First-principles data

- Pd₄Se (#114), (001) facet, 11.3 Å thick layer: PBEsol density of states N(E) averaged over approximately E_F ± 0.2 eV 0.641 states/eV per atom
- ScSb₃Se₂Te₄ (#6), freestanding sheet, 1L: PET-MAD-S 1.6+D3(BJ) (machine-learned potential) cleavage energy 0.35 J m⁻²
- ordered Ge₀.₁Si₀.₉ (#160), As_{Si} (site 4 of 9), 1 in every 27 substituted: PBE energy of substitution 0.56 eV
- TaMoS₂Te₂ (#187): r2SCAN+rVV10 (remark: doubtful) density of states N(E) averaged over approximately E_F ± 0.4 eV 0.475 states/eV per atom